Computed values

1. orthorhombic ScTaPt₂Sn₂ (Pmn2₁, orthorhombic): r2SCAN stiffness coefficient c11 246 GPa, stiffness coefficient c12 88.7 GPa, stiffness coefficient c13 110 GPa, stiffness coefficient c22 239 GPa, stiffness coefficient c23 109 GPa, stiffness coefficient c33 223 GPa
2. tetragonal LaMg₆Cu₂ (P4/mmm, tetragonal): r2SCAN Fermi-level density of states 0.55 per eV per atom